CdSeSnTe (Pmc2₁, no. 26) by rVV10 -> density of states within about 0.2 eV of the Fermi energy 0.159 states/eV per atom